Computed values

HSE06 run on CaAl2ZrO6 (calcium aluminum zirconium oxide) (space group #155) finished: calculated bandgap = 5.34 eV
r2SCAN run on Ni5Ag3 intermetallic (space group #69), -2.4% axial strain in the [100] direction finished: magnetization M = 0.38 μB/atom
WC run on Ca5Au4Mg intermetallic (space group #123) finished: calculated bandgap = 0.00 eV
PBEsol run on AsB4GaSb4 (space group #8), under biaxial strain of -2.4% in the (001) plane finished: calculated bandgap = 0.00 eV
MACE-MPA-0 (machine-learned potential) run on Zr3W2 intermetallic (space group #139), -1.6% axial strain in the [001] direction finished: average volume per atom = 19.8 A^3/atom
r2SCAN+D3(BJ) run on HfTaSnS6 (space group P3m1) finished: formation energy per atom = -1.21 eV per atom
r2SCAN run on Ca2OS (space group #122) finished: calculated bandgap = 3.67 eV
HISS run on LiMg3Hf4Co6 intermetallic (space group #6) (remark: doubtful: the average over energy may be far from the value at the Fermi level itself, and can even change the other way) finished: density of states within about 0.4 eV of the Fermi energy = 0.501 states/eV per atom